Q: What does r2SCAN+rVV10 give for KAgTe (P4/nmm, #129)?
A: The frequency of the softest optical mode at the Brillouin-zone center is 22 cm⁻¹ and the ω_max(Γ) with LO–TO splitting is 150 cm⁻¹.

Experiment gives Li3AlF6 (Pna21) a formation enthalpy of -3383.6 kJ/mol (298 K).
Task: estimate the r²SCAN result for orthorhombic Li₃AlF₆.
Answer: heat of formation -3.47 eV/atom

Q: What does r²SCAN give for BaPb₂F₆ (P-3m1, #164)?
A: The mass density is 6.78 g/cm3, the ΔE vs. competing phases is 6 meV per atom and the E_coh is 4.53 eV/atom.

Task: estimate the r²SCAN result for OsIr₃Al₄ (Im-3m, #229).
Answer: mass density 13.57 g/cm3, ΔE vs. competing phases -12 meV per atom, E_coh 6.43 eV/atom and N(E_F) 0.14 per eV per atom